DFT results

At the DFT (r2SCAN) level, Cr on Y's site in rhombohedral YOF (space group R-3m) shows a Bader charge of the Cr atom (defect charge +3) of 2.21 e, a Bader charge of the Cr atom (defect charge +2) of 2.12 e, a Bader charge of the Cr atom (defect charge +1) of 2.00 e, a Bader charge of the Cr atom (defect charge 0) of 1.83 e, a Bader charge of the Cr atom (defect charge -1) of 1.42 e and a Bader charge of the Cr atom (defect charge -2) of 1.01 e.
At the r2SCAN+rVV10 level, interstitial Cr in BiSbTe3 (space group P2/m) (an ordered alloy) shows a Bader charge of the Cr atom (defect charge +2) of 0.94 e and a Bader charge of the Cr atom (defect charge +1) of 0.83 e.